* kesterite Ag2ZnGeSe4, substitutional Sn impurity at the Ge site, 1 of 5 replaced: vdW-DF-cx calculated highest occupied to lowest unoccupied eigenvalue gap 0.152 eV
* In3GaP3As in Amm2, Ti substituting for Ga, 1 in 4: DD-r2SCANH calculated highest occupied to lowest unoccupied eigenvalue gap 1.253 eV, total spin magnetic moment of the cell 1 μ_B, maximum local spin moment 0.843 μ_B